1. monoclinic BrCl₄InK₄ (space group No. 8), under biaxial strain of -1.2% in the (001) plane: GGA-PBEsol hole mass (harmonic mean over directions) 0.818 m_e, energy relative to the unstrained cell 1.369 meV/atom, mean in-plane stress, positive in tension -0.441 GPa
2. orthorhombic EuInZn (space group No. 44), under biaxial strain of -0.8% in the (001) plane: GGA-PBEsol computed band gap 0.00 eV
3. trigonal AsCaO₆P (space group No. 149): vdW-DF (remark: doubtful: it includes the strain energy of another functional's geometry) formation energy -1.99 eV per atom
4. Mg2Zn3STe4 (space group R3m): r²SCAN formation energy -0.76 eV per atom